DFT results

PbCrF6 (R-3) by PBEsol (remark: without LO-TO splitting) -> highest Γ-point phonon frequency 580 1/cm